formula	space group	case	theory	Cu nearest-neighbour distance at the dislocation core (q = -1) [Å]	Löwdin Q(Cu), core site, charge state -1 [e]	distance r from the core center, most stable site, charge state -1 [Å]	excess Voronoi cell volume in the defect-free core at its preferred segregation site (charge state -1) [%]
cubic InP	F-43m	interstitial copper at the 30° Shockley partial with an phosphorus core, Burgers vector 1/6⟨112⟩, line along ⟨110⟩, glide plane (111), core structure: glide set, with its core atoms paired along the line, one defect per 16.7 Å of line	r2SCAN meta-GGA	2.20	0.68	0.6	0.7